DFT results

(Sr, Ta) co-doped monoclinic ZrO2 (P21/c) with 3.12% Sr and 6.25% Ta on the cation sites (stress-free, one quasi-random Zr29Ta2SrO64 cell) was studied in r²SCAN+rVV10, where its Bader charge of Ta (average) equals 3.04 e, its Bader charge of Zr (average) equals 2.68 e, its Bader charge of Sr (average) equals 1.58 e and its Bader charge of O (average) equals -1.33 e.
Within r2SCAN meta-GGA, Ta2N [P-31m] is found to have a mean Bader charge on tantalum of 0.90 e and a mean Bader charge on nitrogen of -1.81 e.